Relaxed structures from a DFT study of the aqueous cleavage of the Si-C bond of Si(OH)-CH2 at a corner of the cage Si4(CH2)6, whose other corners bear H (a cluster model of SiC) by water; 3 further explicit waters

They can include metastable forms and fragments. Learned potentials proposed many of the starting structures.

The reactants' complex (6 C, 24 H, 5 O and 4 Si atoms, singlet), relaxed in B3LYP-D4 in a continuum of water:
39
pbc="F F F"
O -1.195 -0.71 1.813
Si -0.671 -0.578 0.228
C -1.988 0.338 -0.725
Si -1.494 0.55 -2.528
C -1.224 -1.153 -3.276
Si 0.112 -2.098 -2.352
C 1.707 -1.109 -2.428
Si 1.484 0.592 -1.662
C 0.127 1.498 -2.594
C 0.935 0.375 0.122
C -0.408 -2.258 -0.552
O -1.909 1.625 3.025
O 0.568 2.775 3.08
O 0.662 -1.575 3.559
O 2.205 0.663 3.663
H -0.533 -1.077 2.46
H -2.942 -0.215 -0.669
H -2.151 1.332 -0.272
H -2.56 1.284 -3.272
H -2.169 -1.723 -3.245
H -0.935 -1.048 -4.337
H 0.306 -3.45 -2.957
H 2.028 -1.003 -3.48
H 2.505 -1.653 -1.893
H 2.762 1.363 -1.723
H 0.431 1.638 -3.647
H -0.015 2.502 -2.154
H 0.805 1.367 0.589
H 1.721 -0.156 0.688
H -1.341 -2.846 -0.489
H 0.37 -2.809 0.007
H -1.718 0.767 2.569
H -2.551 2.076 2.456
H -0.351 2.408 3.025
H 0.767 3.086 2.183
H 1.263 -0.787 3.618
H 1.204 -2.277 3.168
H 1.626 1.442 3.458
H 2.567 0.843 4.544

The products' complex (6 C, 24 H, 5 O and 4 Si atoms, singlet), relaxed in B3LYP-D4 in a continuum of water:
39
pbc="F F F"
O 0.429 -0.855 2.38
Si 0.481 0.457 1.333
C -1.143 1.35 1.417
Si -2.588 0.448 0.592
C -2.063 -1.284 0.088
Si -0.617 -1.221 -1.109
C -1.194 -0.323 -2.651
Si -1.926 1.388 -2.38
C -3.152 1.345 -0.955
C -0.595 2.677 -2.101
C 0.843 -0.323 -0.312
O 1.667 1.5 1.815
O 4.179 0.51 1.571
O 1.615 -3.225 1.758
O 4.018 -2.156 0.991
H 0.186 -0.7 3.305
H -1.036 2.349 0.962
H -1.38 1.515 2.483
H -3.72 0.376 1.563
H -1.796 -1.878 0.979
H -2.915 -1.788 -0.403
H -0.189 -2.606 -1.465
H -0.367 -0.253 -3.38
H -1.978 -0.95 -3.116
H -2.663 1.782 -3.621
H -4.06 0.825 -1.312
H -3.454 2.378 -0.704
H -1.048 3.677 -1.999
H 0.101 2.703 -2.955
H 1.678 -1.03 -0.175
H 1.204 0.456 -1.004
H -0.007 2.48 -1.193
H 2.6 1.168 1.73
H 4.125 -0.458 1.362
H 4.634 0.905 0.812
H 1.132 -3.592 1.002
H 1.127 -2.399 1.996
H 3.163 -2.577 1.263
H 4.708 -2.674 1.432

An intermediate (6 C, 24 H, 5 O and 4 Si atoms, singlet), relaxed in B3LYP-D4 in a continuum of water:
39
pbc="F F F"
O -1.626 1.968 -0.14
Si -0.248 1.52 0.453
C 1.319 1.71 -0.508
Si 2.656 0.462 -0.034
C 2.943 0.578 1.817
Si 1.379 0.234 2.796
C 0.74 -1.473 2.339
Si 0.432 -1.592 0.509
C 1.993 -1.249 -0.44
C -0.603 -3.016 -0.07
C 0.058 1.479 2.274
O -3.682 0.252 -0.094
O -2.974 -1.365 -2.272
O -1.674 2.358 -2.773
O -0.648 -0.135 -3.284
H -0.971 0.791 -3.142
H 1.116 1.664 -1.59
H 1.697 2.725 -0.28
H 3.899 0.749 -0.798
H 3.723 -0.146 2.112
H 3.318 1.586 2.067
H 1.617 0.343 4.26
H 1.487 -2.24 2.615
H -0.187 -1.692 2.896
H -0.45 -0.335 0.21
H 1.806 -1.335 -1.525
H 2.742 -2.015 -0.168
H -1.577 -3.031 0.444
H -0.075 -3.958 0.157
H -0.883 1.293 2.817
H 0.406 2.494 2.547
H -4.493 0.752 -0.266
H -0.773 -2.964 -1.155
H -2.13 -0.979 -2.593
H -3.233 -0.8 -1.51
H -2.954 0.932 -0.086
H -1.708 2.254 -1.779
H -2.6 2.382 -3.059
H 0.155 -0.203 -2.746

An intermediate (6 C, 24 H, 5 O and 4 Si atoms, singlet), relaxed in B3LYP-D4 in a continuum of water:
39
pbc="F F F"
O -1.956 1.447 -0.434
Si -0.837 -0.096 -0.422
C 0.168 -1.821 -0.278
Si 1.961 -1.823 -0.784
C 2.113 -1.271 -2.576
Si 1.197 0.354 -2.78
C 1.981 1.638 -1.649
Si 2.024 1.081 0.148
C 2.91 -0.57 0.25
C 0.286 0.842 0.8
C -0.593 0.068 -2.308
O -3.219 -0.062 2.35
O -2.291 -0.913 0.176
O -1.378 -0.654 4.119
O -2.982 2.365 1.709
H -2.863 -0.45 1.437
H 0.115 -2.17 0.773
H -0.353 -2.587 -0.887
H 2.588 -3.177 -0.625
H 1.667 -2.025 -3.248
H 3.177 -1.163 -2.849
H 1.289 0.83 -4.197
H 1.421 2.588 -1.726
H 3.013 1.841 -1.991
H 2.745 2.111 0.963
H 3.949 -0.486 -0.116
H 2.949 -0.895 1.305
H 0.379 0.239 1.721
H -0.135 1.818 1.085
H -0.893 -0.883 -2.785
H -1.214 0.866 -2.745
H -2.531 -0.308 3.049
H -3.16 0.97 2.214
H -2.678 1.355 -1.072
H -2.137 -1.865 0.273
H -0.513 -0.493 3.707
H -1.366 -1.595 4.36
H -2.532 2.059 0.827
H -2.298 2.835 2.209

A reactant or product on its own (6 C, 16 H, 1 O and 4 Si atoms, singlet), relaxed in B3LYP-D4 in a continuum of water:
27
pbc="F F F"
O -2.547 0.516 2.208
Si -1.295 0.291 1.115
C 0.211 1.302 1.573
Si 1.638 0.973 0.393
C 1.087 1.416 -1.347
Si -0.422 0.418 -1.853
C 0.013 -1.409 -1.768
Si 0.55 -1.9 -0.036
C 2.041 -0.862 0.444
C -0.854 -1.519 1.157
C -1.804 0.759 -0.623
H -2.881 1.419 2.313
H -0.041 2.378 1.549
H 0.523 1.056 2.604
H 2.832 1.78 0.785
H 1.912 1.226 -2.056
H 0.85 2.494 -1.397
H -0.854 0.788 -3.234
H -0.863 -2.011 -2.068
H 0.826 -1.628 -2.483
H 0.887 -3.354 0.014
H 2.877 -1.076 -0.246
H 2.373 -1.139 1.461
H -1.737 -2.126 0.887
H -0.552 -1.806 2.18
H -2.067 1.831 -0.659
H -2.702 0.186 -0.914

A reactant or product on its own (6 C, 18 H, 2 O and 4 Si atoms, singlet), relaxed in B3LYP-D4 in a continuum of water:
30
pbc="F F F"
C -1.287 0.641 3.628
Si -0.673 0.388 1.878
C -1.862 -0.668 0.879
Si -1.259 -1.094 -0.844
C 0.402 -1.957 -0.679
Si 1.664 -0.836 0.147
C 1.028 -0.408 1.857
C 1.889 0.742 -0.871
Si 0.678 0.968 -2.258
O 1.093 -0.018 -3.538
O 0.802 2.566 -2.716
C -1.07 0.486 -1.867
H -1.376 -0.328 4.148
H -0.592 1.274 4.204
H -2.278 1.125 3.634
H -0.57 1.725 1.219
H -2.841 -0.16 0.818
H -2.02 -1.612 1.433
H -2.238 -1.995 -1.52
H 0.275 -2.869 -0.069
H 0.766 -2.274 -1.672
H 2.978 -1.536 0.251
H 1.749 0.252 2.371
H 0.968 -1.343 2.446
H 1.83 1.611 -0.193
H 2.903 0.755 -1.309
H 2.017 -0.008 -3.828
H 0.192 2.886 -3.398
H -1.608 0.373 -2.824
H -1.559 1.314 -1.325
